First-principles data

We ran r²SCAN+rVV10 on a surface Si atom (bonded to 3 N, and to O of the adsorbate; 2.2 Å below the adsorbate-free surface's top heavy atom) beside reacted butanal (inserted into a surface Si-N bond) on NH2/NH-terminated a-Si3N4 (4.3 NH2 nm⁻², 4.3 NH nm⁻²) (θ = 0.86 nm⁻²) (remark: one small patch, and a learned potential made the glass; the surface is metastable, as it has a lower form; other products may be lower) and found that its smallest bonded Si–N distance is 1.70 Å, its largest bond length d(Si–N) is 1.73 Å and its substrate–adsorbate bond distance d(Si–O) is 1.67 Å.